Relaxed structures from a DFT study of the reaction ZnEt2 → ZnEt* + Et* (dissociative adsorption) on bare Cu2O(111)

They can include metastable forms, forms that only their symmetry keeps from distorting, and reference structures, such as a clean host or a free molecule. Many lattices were held, and may come from another functional. Learned potentials proposed many of the starting structures, and made any amorphous part.

A slab (4 C, 64 Cu, 10 H, 32 O and 1 Zn atoms), relaxed in r2SCAN+rVV10 with the first 48 atoms held:
111
Lattice="11.9648 0 0 -5.9824 10.3618 0 0 0 27.5" pbc="T T F"
O 3.5 1.739 6
O 9.482 1.739 6
O 0.509 6.92 6
O 6.491 6.92 6
Cu -1.04 2.603 6.627
Cu 4.942 2.603 6.627
Cu -4.031 7.784 6.627
Cu 1.951 7.784 6.627
Cu 3.378 0.077 6.687
Cu 9.361 0.077 6.687
Cu 2.124 2.662 6.716
Cu 8.107 2.662 6.716
Cu 0.387 5.258 6.687
Cu 6.369 5.258 6.687
Cu -0.867 7.843 6.716
Cu 5.116 7.843 6.716
O 0.505 3.472 7.111
O 6.487 3.472 7.111
O -2.486 8.653 7.111
O 3.496 8.653 7.111
Cu -2.011 4.684 7.224
Cu 3.971 4.684 7.224
Cu -5.002 9.865 7.224
Cu 0.98 9.865 7.224
O -0.15 0.395 8.472
O 5.833 0.395 8.472
O -3.141 5.576 8.472
O 2.841 5.576 8.472
Cu 0.05 3.676 8.914
Cu 6.032 3.676 8.914
Cu -2.941 8.857 8.914
Cu 3.041 8.857 8.914
Cu 1.334 1.229 9.211
Cu 4.325 1.218 9.158
Cu 7.316 1.229 9.211
Cu 10.307 1.218 9.158
Cu -1.658 6.41 9.211
Cu 1.334 6.399 9.158
Cu 4.325 6.41 9.211
Cu 7.316 6.399 9.158
Cu 2.772 3.872 9.252
Cu 8.754 3.872 9.252
Cu -0.219 9.053 9.252
Cu 5.763 9.053 9.252
O 2.842 2.11 9.836
O 8.824 2.11 9.836
O -0.149 7.291 9.836
O 5.833 7.291 9.836
O -0.209 3.759 10.746
O 5.759 3.853 10.748
O -3.244 8.952 10.742
O 2.717 8.985 10.734
Cu 1.297 4.709 11.287
Cu -4.767 9.862 11.29
Cu -1.736 9.878 11.298
Cu -0.238 2.04 11.444
Cu -1.703 4.597 11.442
Cu 4.287 4.739 11.416
Cu -3.185 7.231 11.426
Cu 1.256 9.936 11.382
Cu 5.753 2.143 11.464
Cu 7.268 4.675 11.464
Cu 2.759 7.274 11.459
Cu 4.216 9.818 11.459
Cu 2.812 1.786 11.644
Cu 8.706 2.006 11.672
Cu -0.171 6.996 11.667
Cu 5.855 7.29 11.675
O 11.706 0.317 12.112
O 5.706 0.403 12.055
O -3.164 5.51 12.095
O 2.779 5.54 12.104
Cu -0.392 9.432 13.391
O 2.922 1.376 13.454
O 8.565 1.929 13.508
Cu 2.415 4.294 13.482
O -0.106 6.527 13.479
O 5.89 7.298 13.524
Cu 8.541 0.095 13.743
Cu 5.895 5.447 13.713
Cu -5.421 9.993 13.684
Cu 4.241 2.616 13.767
Cu 10.266 2.584 13.83
Cu 7.082 3.035 13.75
Cu 1.289 7.71 13.801
Cu 4.247 8.111 13.766
Cu -0.019 4.727 13.903
Cu 8.58 5.23 13.946
Cu 1.363 2.214 13.991
Cu -1.548 7.484 14.111
Cu -4.429 7.854 14.145
Cu -2.949 10.006 14.073
O 2.657 8.754 14.334
O 5.496 3.765 14.454
O -0.111 3.047 14.571
O -2.878 8.407 14.899
Zn 4.083 4.596 15.426
C 8.405 4.997 15.831
H 8.068 3.973 16.056
H 1.96 6.916 16.106
H 1.094 5.374 16.237
H 7.6 5.657 16.193
H -1.457 4.615 16.293
H -1.92 6.319 16.427
C -2.266 5.291 16.594
C 1.828 6.023 16.727
C 3.149 5.31 16.967
H 3.881 5.973 17.442
H 3.021 4.44 17.621
H -2.396 5.175 17.678
H 1.387 6.352 17.676

A slab (4 C, 64 Cu, 10 H, 32 O and 1 Zn atoms), relaxed in r2SCAN+rVV10 with the first 48 atoms held:
111
Lattice="11.9648 0 0 -5.9824 10.3618 0 0 0 27.5" pbc="T T F"
O 3.5 1.739 6
O 9.482 1.739 6
O 0.509 6.92 6
O 6.491 6.92 6
Cu -1.04 2.603 6.627
Cu 4.942 2.603 6.627
Cu -4.031 7.784 6.627
Cu 1.951 7.784 6.627
Cu 3.378 0.077 6.687
Cu 9.361 0.077 6.687
Cu 2.124 2.662 6.716
Cu 8.107 2.662 6.716
Cu 0.387 5.258 6.687
Cu 6.369 5.258 6.687
Cu -0.867 7.843 6.716
Cu 5.116 7.843 6.716
O 0.505 3.472 7.111
O 6.487 3.472 7.111
O -2.486 8.653 7.111
O 3.496 8.653 7.111
Cu -2.011 4.684 7.224
Cu 3.971 4.684 7.224
Cu -5.002 9.865 7.224
Cu 0.98 9.865 7.224
O -0.15 0.395 8.472
O 5.833 0.395 8.472
O -3.141 5.576 8.472
O 2.841 5.576 8.472
Cu 0.05 3.676 8.914
Cu 6.032 3.676 8.914
Cu -2.941 8.857 8.914
Cu 3.041 8.857 8.914
Cu 1.334 1.229 9.211
Cu 4.325 1.218 9.158
Cu 7.316 1.229 9.211
Cu 10.307 1.218 9.158
Cu -1.658 6.41 9.211
Cu 1.334 6.399 9.158
Cu 4.325 6.41 9.211
Cu 7.316 6.399 9.158
Cu 2.772 3.872 9.252
Cu 8.754 3.872 9.252
Cu -0.219 9.053 9.252
Cu 5.763 9.053 9.252
O 2.842 2.11 9.836
O 8.824 2.11 9.836
O -0.149 7.291 9.836
O 5.833 7.291 9.836
O -0.206 3.765 10.748
O 5.761 3.852 10.748
O -3.241 8.959 10.742
O 2.721 8.982 10.734
Cu 1.304 4.705 11.298
Cu -4.766 9.866 11.291
Cu -1.733 9.881 11.303
Cu -0.241 2.047 11.448
Cu -1.703 4.606 11.437
Cu 4.288 4.733 11.417
Cu -3.183 7.238 11.425
Cu 1.261 9.935 11.38
Cu 5.757 2.142 11.461
Cu 7.27 4.678 11.456
Cu 2.766 7.271 11.46
Cu 4.22 9.819 11.458
Cu 2.816 1.793 11.645
Cu 8.718 2 11.672
Cu -0.163 6.998 11.669
Cu 5.864 7.295 11.673
O 11.707 0.321 12.112
O 5.712 0.403 12.055
O -3.167 5.516 12.091
O 2.786 5.539 12.111
Cu -0.364 9.423 13.383
O 2.93 1.397 13.457
O 8.584 1.919 13.508
Cu 2.421 4.309 13.505
O -0.088 6.52 13.479
O 5.917 7.304 13.521
Cu 8.554 0.085 13.741
Cu 4.259 2.632 13.75
Cu 5.927 5.456 13.703
Cu -5.404 10.022 13.688
Cu 10.283 2.579 13.841
Cu 7.11 3.035 13.752
Cu 1.309 7.698 13.802
Cu 4.268 8.106 13.767
Cu -0.014 4.724 13.923
Cu 8.644 5.215 13.947
Cu 1.372 2.227 14.008
Cu -1.531 7.48 14.106
Cu -4.407 7.876 14.128
Cu -2.929 10.026 14.067
O 2.677 8.744 14.332
O 5.525 3.773 14.436
O -0.104 3.05 14.598
O -2.852 8.421 14.883
Zn 4.129 4.613 15.422
C 8.623 4.915 15.83
H 8.491 3.841 16.027
H -2.316 5.145 16.161
H 1.159 5.482 16.214
H 2.09 6.989 16.152
H 6.588 5.518 16.364
H 7.784 6.802 16.544
C 7.627 5.724 16.658
C 1.911 6.082 16.739
C 3.194 5.301 16.974
H 3.946 5.91 17.487
H 3.014 4.411 17.588
H 7.702 5.498 17.73
H 1.468 6.394 17.692

A slab (4 C, 64 Cu, 10 H, 32 O and 1 Zn atoms), relaxed in r2SCAN+rVV10 with the first 48 atoms held:
111
Lattice="11.9648 0 0 -5.9824 10.3618 0 0 0 27.5" pbc="T T F"
O 3.5 1.739 6
O 9.482 1.739 6
O 0.509 6.92 6
O 6.491 6.92 6
Cu -1.04 2.603 6.627
Cu 4.942 2.603 6.627
Cu -4.031 7.784 6.627
Cu 1.951 7.784 6.627
Cu 3.378 0.077 6.687
Cu 9.361 0.077 6.687
Cu 2.124 2.662 6.716
Cu 8.107 2.662 6.716
Cu 0.387 5.258 6.687
Cu 6.369 5.258 6.687
Cu -0.867 7.843 6.716
Cu 5.116 7.843 6.716
O 0.505 3.472 7.111
O 6.487 3.472 7.111
O -2.486 8.653 7.111
O 3.496 8.653 7.111
Cu -2.011 4.684 7.224
Cu 3.971 4.684 7.224
Cu -5.002 9.865 7.224
Cu 0.98 9.865 7.224
O -0.15 0.395 8.472
O 5.833 0.395 8.472
O -3.141 5.576 8.472
O 2.841 5.576 8.472
Cu 0.05 3.676 8.914
Cu 6.032 3.676 8.914
Cu -2.941 8.857 8.914
Cu 3.041 8.857 8.914
Cu 1.334 1.229 9.211
Cu 4.325 1.218 9.158
Cu 7.316 1.229 9.211
Cu 10.307 1.218 9.158
Cu -1.658 6.41 9.211
Cu 1.334 6.399 9.158
Cu 4.325 6.41 9.211
Cu 7.316 6.399 9.158
Cu 2.772 3.872 9.252
Cu 8.754 3.872 9.252
Cu -0.219 9.053 9.252
Cu 5.763 9.053 9.252
O 2.842 2.11 9.836
O 8.824 2.11 9.836
O -0.149 7.291 9.836
O 5.833 7.291 9.836
O -0.204 3.758 10.745
O 5.763 3.86 10.747
O -3.244 8.956 10.743
O 2.711 8.982 10.733
Cu 1.301 4.715 11.279
Cu -4.768 9.865 11.289
Cu -1.739 9.879 11.311
Cu -0.24 2.039 11.44
Cu -1.697 4.596 11.436
Cu 4.293 4.744 11.419
Cu -3.18 7.235 11.425
Cu 1.25 9.938 11.372
Cu 5.75 2.15 11.464
Cu 7.28 4.678 11.453
Cu 2.76 7.274 11.464
Cu 4.212 9.813 11.457
Cu 2.812 1.799 11.648
Cu 8.689 1.995 11.669
Cu -0.167 6.994 11.669
Cu 5.856 7.298 11.676
O 11.7 0.316 12.107
O 5.703 0.409 12.051
O -3.153 5.512 12.09
O 2.783 5.539 12.106
Cu -0.349 9.449 13.4
O 2.915 1.395 13.461
O 8.533 1.907 13.504
Cu 2.373 4.289 13.474
O -0.106 6.523 13.482
O 5.895 7.315 13.525
Cu 7.06 3.03 13.744
Cu 6.01 5.447 13.66
Cu 4.245 8.127 13.739
Cu -5.424 10.003 13.681
Cu 8.504 0.075 13.755
Cu 4.228 2.637 13.79
Cu 10.233 2.571 13.824
Cu 1.283 7.699 13.827
Cu -0.053 4.722 13.908
Cu 8.596 5.214 13.939
Cu 1.338 2.209 13.986
Cu -1.541 7.501 14.101
Cu -4.424 7.87 14.139
Cu -2.95 10.025 14.075
O 2.654 8.737 14.349
O 5.489 3.791 14.454
O -0.142 3.037 14.557
O -2.871 8.42 14.889
Zn 4.11 4.79 15.277
C 8.411 4.965 15.822
H 8.117 3.926 16.036
H 2.226 6.268 15.981
H 7.579 5.588 16.186
H -1.435 4.674 16.285
H -1.976 6.355 16.432
H 4.286 7.67 16.399
C 3.084 5.856 16.523
C -2.274 5.31 16.589
C 3.926 6.961 17.152
H 2.691 5.157 17.269
H -2.403 5.178 17.671
H 4.794 6.569 17.688
H 3.327 7.537 17.868

A slab (4 C, 64 Cu, 10 H, 32 O and 1 Zn atoms), relaxed in r2SCAN+rVV10 with the first 48 atoms held:
111
Lattice="11.9648 0 0 -5.9824 10.3618 0 0 0 27.5" pbc="T T F"
O 3.5 1.739 6
O 9.482 1.739 6
O 0.509 6.92 6
O 6.491 6.92 6
Cu -1.04 2.603 6.627
Cu 4.942 2.603 6.627
Cu -4.031 7.784 6.627
Cu 1.951 7.784 6.627
Cu 3.378 0.077 6.687
Cu 9.361 0.077 6.687
Cu 2.124 2.662 6.716
Cu 8.107 2.662 6.716
Cu 0.387 5.258 6.687
Cu 6.369 5.258 6.687
Cu -0.867 7.843 6.716
Cu 5.116 7.843 6.716
O 0.505 3.472 7.111
O 6.487 3.472 7.111
O -2.486 8.653 7.111
O 3.496 8.653 7.111
Cu -2.011 4.684 7.224
Cu 3.971 4.684 7.224
Cu -5.002 9.865 7.224
Cu 0.98 9.865 7.224
O -0.15 0.395 8.472
O 5.833 0.395 8.472
O -3.141 5.576 8.472
O 2.842 5.576 8.472
Cu 0.05 3.676 8.914
Cu 6.032 3.676 8.914
Cu -2.941 8.857 8.914
Cu 3.041 8.857 8.914
Cu 1.334 1.229 9.211
Cu 4.325 1.218 9.158
Cu 7.316 1.229 9.211
Cu 10.308 1.218 9.158
Cu -1.658 6.41 9.211
Cu 1.334 6.399 9.158
Cu 4.325 6.41 9.211
Cu 7.316 6.399 9.158
Cu 2.772 3.872 9.252
Cu 8.754 3.872 9.252
Cu -0.219 9.053 9.252
Cu 5.763 9.053 9.252
O 2.842 2.11 9.836
O 8.824 2.11 9.836
O -0.149 7.291 9.836
O 5.833 7.291 9.836
O -0.311 3.843 10.735
O -3.307 9.112 10.721
O 5.811 3.729 10.754
O 2.756 8.951 10.75
Cu 1.278 4.637 11.303
Cu 7.249 4.758 11.315
Cu 4.263 9.909 11.287
Cu -1.774 4.786 11.387
Cu 2.808 7.207 11.377
Cu -3.297 7.41 11.444
Cu 1.257 9.783 11.439
Cu -4.769 9.999 11.422
Cu 5.801 2.016 11.461
Cu -0.306 2.146 11.491
Cu 4.32 4.561 11.461
Cu -1.784 9.888 11.458
Cu 5.658 7.023 11.644
Cu 8.771 1.834 11.661
Cu 2.745 2.217 11.666
Cu -0.397 7.237 11.665
O 2.813 5.467 12.004
O 5.761 0.286 12.112
O -3.265 5.681 12.055
O 11.676 0.42 12.155
O 8.796 1.464 13.488
O 2.649 2.33 13.5
Cu 8.462 4.468 13.487
O 5.555 6.776 13.477
O -0.712 7.235 13.495
Cu 2.78 0.446 13.595
Cu 1.756 5.618 13.564
Cu 5.106 9.716 13.615
Cu -2.164 8.398 13.73
Cu 1.039 3.184 13.813
Cu 6.892 7.99 13.802
Cu 5.359 0.112 13.947
Cu 10.127 2.7 13.865
Cu 4.383 2.86 13.85
Cu 5.922 5.019 13.912
Cu -0.634 5.442 13.92
Cu 7.328 2.444 14.007
Cu 3.996 7.623 14.015
Cu 0.95 7.867 13.995
Cu 2.696 10.058 13.988
O -3.772 9.138 14.385
O -0.532 3.749 14.525
O 5.938 3.374 14.634
O 2.522 8.405 14.694
Zn -5.027 10.149 15.344
C -0.951 10.299 15.82
H 4.152 0.545 16.087
H 11.162 1.376 16.125
H -1.216 9.263 16.082
H 6.491 1.437 16.446
H 1.402 2.62 16.42
H 1.15 10.149 16.415
C 6.244 0.388 16.64
C 0.053 0.915 16.629
C 0.992 1.973 17.203
H 11.621 0.249 17.402
H 6.058 0.296 17.719
H 1.834 1.529 17.741
H 0.454 2.623 17.901
